Within HSE06+D3(BJ), an isolated sheet of monoclinic NbTi2SnS8 [#5] (layer count 3) is found to have a work function of 5.67 eV.